Computed values

CuNO3 in R-3c, rhombohedral, Cd_Cu defect, 1-in-8 replacement
functional: GGA-PBEsol
substitution energy: -0.4 eV

Cs2PbF6 in P-3m1, (11-20) surface, 12.8 Å film
functional: mBEEF
VBM depth below vacuum: 8.6 eV

LaZrPd6 in P4/mmm, tetragonal, neutral V_Zr defect, 32-atom cell, chemical potentials of the pure elements
functional: GGA-PBEsol
defect formation energy: 5.1 eV

Co3Si in I4/mmm, (100) surface, 3.5 Å film
functional: EV93
DOS within ~0.2 eV of EF: 1.162 states/eV per atom
spin polarization around the Fermi energy: -72.01 %
maximum local spin moment: 1.823 μ_B

Hf2SnS6 in P-31m, trigonal, two-dimensional (2D) nanosheet, 3-layer slab
functional: HSE06+D3
nearest-neighbor distance averaged over all atoms: 2.545 Å
distance between the outermost atomic planes: 15.17 Å
average interlayer spacing: 6.137 Å

AgCuIn4 in Fmmm, orthorhombic, Co_Cu defect, 1-in-4 replacement
functional: r²SCAN
a: 9.429 Å
b: 9.367 Å
c-axis lattice parameter: 11.39 Å
average bond length at the dopant site (10 nearest neighbors): 2.774 Å
ΔV/V (per-atom volumes): -1.012 %

Ti2Ru3Sb2(11-20) surface in R3m, rhombohedral, 8.7 Å slab
functional: N12
remark: doubtful: it includes the strain energy of another functional's geometry
surface formation energy: 1.9 J m-2

YAlO2S in P4mm, Ca substituting for Y, 12.5% Ca
functional: HSE
computed maximum gap around the Fermi energy: 4.623 eV
computed E_LUMO − E_HOMO: 0.000 eV

wurtzite InP in P6_3mc, hexagonal, Ge_P defect, 1-in-18 replacement
functional: OFR2
remark: doubtful: it includes the strain energy of another functional's geometry
substitution energy: 1.6 eV

NiSi2 in Fm-3m, Rh substituting for Ni, 1 in 8
functional: optB88-vdW
DOS within ~0.4 eV of EF: 0.275 states/eV per atom

LaZr2Ir2(100) surface in I4/mmm, tetragonal, 9.0 Å slab
functional: GGA-PBEsol
DOS within ~0.2 eV of EF: 1.193 states/eV per atom

HfCu2Al in P6_3/mmc, hexagonal, neutral V_Cu defect, 32-atom cell, chemical potentials of the pure elements
functional: GGA-PBEsol
defect formation energy: 1.4 eV